double perovskite LiBa2ReO6 (space group Fm-3m) by r²SCAN => electron effective mass 1.10 electron masses
RbSnBrCl2 (space group #11) by r2SCAN+rVV10 => electron effective mass 1.40 electron masses
TaIrCuAl (space group #216) by r²SCAN => electron effective mass 0.37 electron masses
AcOsH5 (space group #63) by r²SCAN => electron effective mass 0.81 electron masses
C10H6BrN3S (space group #2) by r2SCAN+rVV10 => electron effective mass 4.60 electron masses
Rb2KGaSb2 (space group #72) by r2SCAN+rVV10 => electron effective mass 0.60 electron masses
La6CoBr10 (space group P-1) by r2SCAN+rVV10 => electron effective mass 12.00 electron masses
C7H5N (space group C2/c) by r2SCAN+rVV10 => electron effective mass 2.90 electron masses